| crystal | system | theory | remark | reaction energy relative to isolated adsorbed species, without coadsorbate interactions [eV] |
|---|---|---|---|---|
| reaction Al(N(CH3)2)(Me-amd)* → Al(Me-amd)* + N(CH3)2* on Al-terminated Ni2Al3(10-11) | Me-amd: N,N'-dimethylacetamidinate | RPBE//rev-vdW-DF2 | this method puts whole depositions too far uphill | 0.04 |
| reaction Ir(EtCp)(chd)* + O* → Ir(chd)* + cyclo[C(CH2CH3)(O)CHCHCHCH]* on Ir(100) | chd: 1,3-cyclohexadiene | RPBE//rev-vdW-DF2 | this method puts whole depositions too far uphill; an adsorbed state has a lower form, perhaps behind a barrier | -2.74 |